Calculated properties

| Formula | Theory | Remark | Thermodynamic threshold energy at 0 K [eV] |
|---|---|---|---|
| the gas-phase ion-pair formation e⁻ + SeH(OSiMe3) → SeH⁻ + OSiMe3⁺ (rearranged) + e⁻ | PBE0-D3(BJ)//ωB97X-D3(BJ) | not checked against measurements | 6.54 |